First-principles data

Within transition-state theory on rev-vdW-DF2//r2SCAN+rVV10, the reaction O-SiHMe(OEt)* + O3 → O-SiMe(OEt)(OOOH)* (oxidant's insertion; following O-H* + SiHMe(OEt)2 → O-SiHMe(OEt)* + EtOH; the grafted Si is bonded to one O of the surface) on α-cristobalite SiO2(101) surface with a single-silanol density of 4.9 nm⁻² (slab model with a 1.63 nm² lateral cell) (remark: not checked against measurements; one determinant describes ozone poorly) is found to have a log10(rate/s⁻¹) per free site from the gas at 1 Torr, 100 °C of 2.3, a log10(rate/s⁻¹) per free site from the gas at 1 Torr, 200 °C of 2.2, a log10(rate/s⁻¹) per free site from the gas at 1 Torr, 300 °C of 2.2, a log10(rate/s⁻¹) per free site from the gas at 1 Torr, 400 °C of 2.2, a base-10 logarithm of the rate constant (s⁻¹) at 100 °C, with the adsorbed state as the initial state of 9.9 and a base-10 logarithm of the rate constant (s⁻¹) at 200 °C, with the adsorbed state as the initial state of 10.3.